DFT results

With r2SCAN+D3(BJ)-ATM+SOC, we obtain for the (101) surface of HfTa4Nb5 [P4/mmm] (6.4 Å film) (remark: doubtful: it includes the strain energy of another functional's geometry) a specific surface energy of 2.77 J m-2.

Calculations on a (0001)-oriented Ru2Co surface [#164] (12.6 Å film) with HISS yield a calculated band-gap energy of 0.00 eV.